SOGGA gives AlB2-type ZrB2 [P6/mmm] (-2% uniaxial strain along [1-100]) a density of states within about 0.2 eV of the Fermi energy of 0.102 states/eV per atom, a strain energy E_s of 7.335 meV/atom and a uniaxial stress (+ tensile, − compressive) of -11.78 GPa.